First-principles data

PBEsol run on wurtzite GaN [P6₃mc], interstitial As (Asᵢ), defect charge of +3 (remark: rough, as an atom is too loosely held to be harmonic) finished: on-site force constant of As (softest direction) = 11.3 eV/Å², on-site force constant of As (intermediate direction) = 14.7 eV/Å², on-site force constant of As (stiffest direction) = 29.2 eV/Å²
r2SCAN run on rocksalt MgO, As substitutional on Mg (AsMg), neutral charge state with 1 unpaired electron finished: on-site force constant of As (softest direction) = 7.6 eV/Å², on-site force constant of As (intermediate direction) = 7.6 eV/Å², on-site force constant of As (stiffest direction) = 18.1 eV/Å²